{"compound": "Cs2CaI4", "space_group": "I4/mmm", "method": "HSE06", "lattice parameter a [angstrom]": 6.165, "c [angstrom]": 19.33, "D_calc [g/cc]": 3.678, "avg. NN distance rNN [angstrom]": 3.308, "smallest interatomic separation [angstrom]": 3.082}
{"compound": "D019 Fe3Ga", "space_group": "P63/mmc", "system": "Pt substituting for Ga, 1 in 6", "method": "PBEsol", "lattice parameter a [angstrom]": 5.091, "c [angstrom]": 4.102, "average distance from the dopant site to its 12 nearest neighbors [angstrom]": 2.567, "volume change per atom [%]": -0.250}
{"compound": "BaPd2SnSb", "space_group": "P4/nmm", "method": "r²SCAN", "lattice parameter a [angstrom]": 4.713, "c [angstrom]": 10.96, "D_calc [g/cc]": 8.056, "avg. NN distance rNN [angstrom]": 2.893, "smallest interatomic separation [angstrom]": 2.715}
{"compound": "Pt4Cu2Al9", "space_group": "P3m1", "method": "r²SCAN", "lattice parameter a [angstrom]": 4.206, "c [angstrom]": 15.27}
{"compound": "La6PtSe5", "space_group": "C2/m", "system": "Sr on the La site (site 1 of 2), 1/18 substitution", "method": "r²SCAN", "lattice parameter a [angstrom]": 7.525, "lattice parameter b [angstrom]": 12.98, "c [angstrom]": 7.503, "average distance from the dopant site to its 6 nearest neighbors [angstrom]": 3.108, "volume change per atom [%]": 0.377}
{"compound": "TaWMo14", "space_group": "P4/mmm", "method": "r²SCAN", "lattice parameter a [angstrom]": 6.318, "c [angstrom]": 6.319}
{"compound": "SnGe", "space_group": "P-4m2", "system": "Si on the Sn site (site 1 of 2), 1/16 substitution", "method": "r²SCAN", "lattice parameter a [angstrom]": 4.305, "c [angstrom]": 12.23, "average distance from the dopant site to its 4 nearest neighbors [angstrom]": 2.539, "volume change per atom [%]": -1.829}
{"compound": "HfZn3Ga3", "space_group": "R-3m", "method": "r²SCAN", "lattice parameter a [angstrom]": 5.503, "c [angstrom]": 14.18}
{"compound": "α-MoO3", "space_group": "Pnma", "system": "V substituting for Mo, 12.5% V", "method": "rVV10", "lattice parameter a [angstrom]": 14.25, "lattice parameter b [angstrom]": 3.710, "c [angstrom]": 3.881, "average distance from the dopant site to its 4 nearest neighbors [angstrom]": 1.805, "volume change per atom [%]": -0.734}
{"compound": "Y6GaTe5", "space_group": "C2/m", "system": "Ti on the Y site (site 1 of 2), 1/18 substitution", "method": "r²SCAN", "lattice parameter a [angstrom]": 7.516, "lattice parameter b [angstrom]": 13.00, "c [angstrom]": 7.517, "average distance from the dopant site to its 6 nearest neighbors [angstrom]": 3.046, "volume change per atom [%]": -0.738}
{"compound": "CrAg3Se4", "space_group": "P-43m", "system": "Hg substituting for Ag, 1 in 12", "method": "r²SCAN", "lattice parameter a [angstrom]": 6.232, "average distance from the dopant site to its 4 nearest neighbors [angstrom]": 2.657, "volume change per atom [%]": 1.058}
{"compound": "half-Heusler TiPtGe", "space_group": "F-43m", "system": "Re on the Pt site, 1/8 substitution", "method": "r²SCAN", "lattice parameter a [angstrom]": 5.963, "average distance from the dopant site to its 8 nearest neighbors [angstrom]": 2.555, "volume change per atom [%]": 0.696}